First-principles data

Formula; Space group; Case; Method; Remark; Result
ScSbNi2O6; R3; (11-20)-plane biaxial strain: -1%; r2SCANh; not the ground state; total magnetic moment per atom 0.40 μB/atom
Ba2ZrSnO6; Fm-3m; -; LAK; -; volume 14.8 Å^3/atom
InCdBiBr6; P312; -; HSE; -; "crystallographic density Dx 4.504 g/cm^3; average distance from each atom to its closest neighbor 2.869 angstrom; unit-cell parameter a 7.305 angstrom; c-axis lattice parameter 7.306 angstrom; avg. distance from Br to its 2 NNs 2.837 angstrom"
SrZn2SnGe; I4mm; -; HSE; -; minimum optical phonon frequency ω_min at the Γ point (imaginary modes negative) -57.62 cm⁻¹
V4MoAl; P4/mmm; -; WC; -; density of states within about 0.4 eV of the Fermi energy 0.987 states/eV per atom
TiNbN; P4/nmm; -; HSE; -; "elastic modulus C33 399.1 GPa; elastic modulus C44 89.25 GPa; isotropic Poisson ratio (VRH) 0.314; longitudinal sound velocity vl (polycrystalline) 7.441 km/s; polycrystalline transverse sound velocity 3.874 km/s; Debye characteristic temperature from elastic data 554.9 K"
La3YSb2Se2; Pm; -; PET-OMat-S (machine-learned potential); -; formation enthalpy -1.59 eV atom⁻¹
Hf2AlSi2; Immm; -1.6% biaxial strain in the (010) plane; r²SCAN; -; minimum optical phonon frequency ω_min at the Γ point (imaginary modes negative) 93.20 cm⁻¹
SbSe2; C2/m; -; MS1; doubtful: it includes the strain energy of another functional's geometry; formation enthalpy -0.17 eV atom⁻¹
A15 Nb3Sb; -; +2.4% (110) biaxial strain, out-of-plane dimension fixed; r²SCAN; -; "density of states within about 0.2 eV of the Fermi energy 0.550 states/eV per atom; strain energy per atom 25.55 meV/atom; half-trace of the in-plane stress tensor (compression negative) 8.729 GPa"
Ta5V; P4/mmm; uniaxial strain ∥ [110]: +3%; r²SCAN; -; "unit-cell parameter a 3.287 angstrom; c-axis lattice parameter 9.699 angstrom; crystallographic density Dx 15.16 g/cm^3; average distance from each atom to its closest neighbor 2.774 angstrom; minimum distance from Ta to its nearest neighbors 2.729 angstrom; maximum first-shell bond length around tantalum 3.346 angstrom"
Pb2CdS2Se; Cm; -; GGA-PBEsol; -; bulk modulus B0 40 GPa
ordered In0.25Ga0.75P0.5Sb0.5; R3m; -; GGA-PBEsol; -; volume 25.5 Å^3/atom
defect chalcopyrite CdAl2Te4; -; -; DD-r2SCANH; -; calculated lowest direct band-gap energy E_dir 2.865 eV
MgSnF6; Fm-3m; -; DD-RSH-CAM; -; calculated lowest direct band-gap energy E_dir 12.65 eV
Cu2HgSiSeS2Te; Cm; -; GGA-PBEsol; -; minimum optical phonon frequency ω_min at the Γ point (imaginary modes negative) 26.08 cm⁻¹